Simulation summary

| Formula | Space group | Functional | Result |
|---|---|---|---|
| Np2Zr2O5Se2 | I4/mmm | r²SCAN | magnetisation μ<sub>0M</sub> 0.46 T |
| LiAgCuBr4 | Imma | r2SCAN+U+rVV10 | magnetic moment 0.00 μB/atom |
| S<sub>8</sub>YbZr<sub>4</sub> | R-3m | r²SCAN | cell volume per atom 22.8 Å³ per atom |
| TlAmMo2O8 | P4/nnc | r²SCAN | closest Mo–O contact distance 1.77 angstrom; closest Am–O contact distance 2.44 angstrom; closest Tl–O contact distance 3.04 angstrom |